Calculated properties

Crystal; Space group; Case; Functional; Average isomer shift relative to Ir metal [mm/s]
barium iridate; #15; 193Ir Mössbauer spectrum; r2SCAN; -1.30
Ta₄Ir₅Ga; #47; 193Ir Mössbauer spectrum; r2SCAN; 0.66
Ti₃Ir₄Al; #51; 193Ir Mössbauer spectrum; r2SCAN; 0.91
Ti2CoIrSb2; Pm; 193Ir Mössbauer spectrum; r2SCAN; 0.67
IrAl2; Cmcm; 193Ir Mössbauer spectrum; r2SCAN; 0.62
Nb₅Ir₇; #25; 193Ir Mössbauer spectrum; r2SCAN; 0.83
Sc₂MnIr₅B₂; #127; 193Ir Mössbauer spectrum; r2SCAN; 0.14
Ir₄CuB₃; #47; 193Ir Mössbauer spectrum; r2SCAN; -0.45
LaIr₆Ge₃Si; #187; 193Ir Mössbauer spectrum; r2SCAN; -0.91
Sr₂Ir₄SnAs₃; #115; 193Ir Mössbauer spectrum; r2SCAN; -0.50
TiIrGe; P-62c; 193Ir Mössbauer spectrum; r2SCAN; 0.83
Mn₂RhIr₉; #123; 193Ir Mössbauer spectrum; r2SCAN; 0.37